Simulation summary

Compound, Case, Theory, Remark, Ea from the adsorbed reactant [eV]
chain-C6(ad) → 2 CCC(ad) on ruthenium (10-15), chain-C6: a chain of bare carbon atoms, RPBE//rev-vdW-DF2, -, 1.02
Mo(CH2CHCHCH)_ads → Mo_ads + CH2CHCHCH_ads on molybdenum (110), -, r2SCAN+rVV10//rev-vdW-DF2, the same calculation in rev-vdW-DF2 missed its lab check, 0.66